{"formula": "beta-Sn₃N₄", "sg": "#176", "xc": "HSE", "calculated smallest direct gap [eV]": 1.490, "experimental value": "Sn3N4 (γ, spinel, Fd-3m): band gap 1.55 eV"}
{"formula": "MgCd₄Se₂Te₃", "sg": "#160", "case": "under an applied pressure of 4 GPa", "xc": "GW (G0W0 from r2SCAN)", "calculated smallest direct gap [eV]": 1.489}
{"formula": "Ge₇STe₆", "sg": "#166", "xc": "HSE", "calculated smallest direct gap [eV]": 0.443}
{"formula": "weberite-type La₃TaO₇", "case": "uniaxial strain ε = -1% along [100]", "xc": "GW (G0W0 from r2SCAN)", "calculated smallest direct gap [eV]": 5.412, "experimental value": "unstrained La3TaO7 (orthorhombic weberite, Cmcm): band gap 4.6 eV"}
{"formula": "LaHfBiO₆", "sg": "#149", "xc": "HSE", "calculated smallest direct gap [eV]": 3.772}
{"formula": "Al₂GeSe", "sg": "#122", "xc": "DD-RSH-CAM", "calculated smallest direct gap [eV]": 2.051}
{"formula": "BaTiS₃", "sg": "#12", "case": "at the lattice parameters of BaHfS₃", "xc": "HSEsol", "calculated smallest direct gap [eV]": 0.802, "experimental value": "unstrained BaTiS3 (hexagonal, P63cm): band gap 0.3 eV (approximate value)"}
{"formula": "YSc₄AlN₆", "sg": "#47", "xc": "LAK", "calculated smallest direct gap [eV]": 0.790}